CdHg2S4Zn (space group P3m1, No. 156) | DFT (PBEsol) (remark: doubtful: the gap is so narrow that the bands may be inverted) | electron effective mass: 0.04 mₑ